Computed values

compound & symmetry & case & functional & remark & result \\
\hline
cerium monoxide (001) surface & Fm$\bar{3}$m & 14.8 Å film & HSE03 & - & electronic DOS in a window of about ±0.2 eV centered on the Fermi energy 0.644 states/eV per atom \\
BaCuSe2 & - & (001) film, about 9 Å thick (on the ordered crystal's own axes), with S for the outermost Se & PBEsol & - & electronic DOS in a window of about ±0.2 eV centered on the Fermi energy 0.401 states/eV per atom \\
NiAg$_{2}$Al$_{5}$ (11$\bar{2}$0) surface & R3m & 7.1 Å film & HSE12 & doubtful: the cells may differ in a second way, such as a distortion that only some of them made, so their differences needn't come from the stated change & electronic DOS in a window of about ±0.2 eV centered on the Fermi energy 0.358 states/eV per atom \\
CaRuCoAs$_{2}$ (100) surface & I$\bar{4}$m2 & 7.9 Å film & r2SCAN & - & electronic DOS in a window of about ±0.2 eV centered on the Fermi energy 0.601 states/eV per atom \\
Ni$_{5}$CuAl$_{4}$ (110) surface & P4/mmm & 4.1 Å film & HSE06 & - & electronic DOS in a window of about ±0.2 eV centered on the Fermi energy 0.423 states/eV per atom \\
MnNi$_{5}$ & P$\bar{6}$2m & - & r2SCAN & - & electronic DOS in a window of about ±0.2 eV centered on the Fermi energy 0.968 states/eV per atom; degree of spin polarisation around E$_{F}$ -68.62 %; highest spin moment of any atom 3.612 μ_B \\
WPt$_{3}$Ni & - & slab model of the (010) surface, about 14 Å thick (on the ordered crystal's own axes) & PBEsol & - & electronic DOS in a window of about ±0.2 eV centered on the Fermi energy 0.901 states/eV per atom \\
BaPt$_{2}$GeBi (100) surface & P2$_{1}$/m & 14.3 Å film & r2SCAN & - & electronic DOS in a window of about ±0.2 eV centered on the Fermi energy 0.476 states/eV per atom \\
palladium trifluoride (10$\bar{1}$0) surface & P321 & 10.9 Å film & HSE06 & - & electronic DOS in a window of about ±0.2 eV centered on the Fermi energy 0.228 states/eV per atom \\
YNiCu & Pmma & - & PBEsol & - & electronic DOS in a window of about ±0.2 eV centered on the Fermi energy 0.654 states/eV per atom \\
Sc$_{4}$Ru$_{2}$ZnGa (11$\bar{2}$0) surface & R$\bar{3}$m & 4.6 Å film & r2SCAN & - & electronic DOS in a window of about ±0.2 eV centered on the Fermi energy 0.969 states/eV per atom \\
V$_{4}$MoIr$_{5}$ (101) surface & P4/mmm & 8.1 Å film & PBEsol & - & electronic DOS in a window of about ±0.2 eV centered on the Fermi energy 1.011 states/eV per atom \\
YPdGa2 & Cmcm & (010) surface, 15.0 Å film & r2SCAN & - & electronic DOS in a window of about ±0.2 eV centered on the Fermi energy 0.444 states/eV per atom \\
Pd$_{5}$AgSn$_{3}$ (11$\bar{2}$0) surface & P6$_{3}$/mcm & 7.9 Å film & HSE06 & - & electronic DOS in a window of about ±0.2 eV centered on the Fermi energy 0.326 states/eV per atom \\
Pd2Au5Ag2 & C2/m & (001) surface, 8.1 Å film & PBEsol & doubtful & electronic DOS in a window of about ±0.2 eV centered on the Fermi energy 0.260 states/eV per atom \\
Mg$_{2}$Rh$_{3}$Si (010) surface & Cmmm & 6.3 Å film & r2SCAN+SOC & - & electronic DOS in a window of about ±0.2 eV centered on the Fermi energy 0.409 states/eV per atom \\
ScNi$_{2}$Cu$_{4}$ & I4/mmm & - & LDA & - & electronic DOS in a window of about ±0.2 eV centered on the Fermi energy 0.565 states/eV per atom \\
Cs$_{2}$TaI$_{6}$ (111) surface & Fm$\bar{3}$m & 13.1 Å film & PBEsol & - & electronic DOS in a window of about ±0.2 eV centered on the Fermi energy 0.986 states/eV per atom \\
Hf4TiC2N3 & Immm & - & HSE06 & - & electronic DOS in a window of about ±0.2 eV centered on the Fermi energy 0.255 states/eV per atom \\
Sc$_{3}$Zr & P4/mmm & - & vdW-DF2 & - & electronic DOS in a window of about ±0.2 eV centered on the Fermi energy 1.631 states/eV per atom; average electron speed at the Fermi level 2.165 10⁵ m/s \\
Mg$_{2}$YAs$_{2}$ & - & slab model of the (11$\bar{2}$0) surface, about 11 Å thick (on the ordered crystal's own axes), with Al for the outermost Mg & r2SCAN & - & electronic DOS in a window of about ±0.2 eV centered on the Fermi energy 0.221 states/eV per atom \\
Ti2Ni3 & Cmcm & (001) surface, 6.4 Å film & r2SCAN+rVV10 & - & electronic DOS in a window of about ±0.2 eV centered on the Fermi energy 0.791 states/eV per atom \\
CaIr$_{2}$SiGe (100) surface & P4/nmm & 8.3 Å film & r2SCAN & - & electronic DOS in a window of about ±0.2 eV centered on the Fermi energy 0.383 states/eV per atom \\
Ta$_{3}$WMo (100) surface & C2/m & 13.1 Å film & HSE06 & - & electronic DOS in a window of about ±0.2 eV centered on the Fermi energy 0.746 states/eV per atom \\